Computed values

SrCa2Te3 (C2/m), C2/m order; HSE06 hybrid DFT; average volume per atom 34.2 A^3/atom
B₄BiAsSb₂ (Amm2), -0.8% (001) biaxial strain; GW (G₀W₀@HSE06); computed VBM–CBM gap 1.01 eV
Nb-Mo-Ni compound Nb₄Mo₃Ni₂ (P-3m1), uniaxial [1-100] strain of -2.25%; HSE06 hybrid DFT; average volume per atom 15.5 A^3/atom
Rb2LiNiF6 (Fm-3m), no spin; AM05 (remark: doubtful: it includes the strain energy of another functional's geometry); total energy relative to the FM-initialised calculation 181.7 meV per Ni atom